Ti$_{2}$CrAg$_{2}$S$_{6}$ in C2/m, monoclinic
functional: r2SCAN meta-GGA
atomic volume: 19.2 Å³ per atom

Zr2CrCo3 in R-3m
functional: r2SCAN meta-GGA
magnetization M: 0.83 μ_B/atom